Calculations on tetragonal Cu3MgPdV3 [P4mm] ((001)-plane biaxial strain: +1.2%) with PBEsol (remark: doubtful: the average over energy may be far from the value at the Fermi level itself, and can even change the other way) yield a density of states within about 0.2 eV of the Fermi energy of 0.601 states/eV per atom.
With LAK, we obtain for TiCrP [P-62m] a density of states within about 0.2 eV of the Fermi energy of 0.477 states/eV per atom.
Calculations on tetragonal CeCu2Ge2 [I4/mmm] with LDA (remark: doubtful) yield a density of states within about 0.2 eV of the Fermi energy of 1.109 states/eV per atom and a spin polarisation near the Fermi level of 63.13 %.
With LDA, we obtain for cubic Co3Ni [Pm-3m] a density of states within about 0.2 eV of the Fermi energy of 1.058 states/eV per atom, an avg. Fermi velocity v_F of 2.962 10⁵ m/s, a spin polarisation near the Fermi level of -71.21 % and a largest on-site spin moment of 1.665 Bohr magnetons.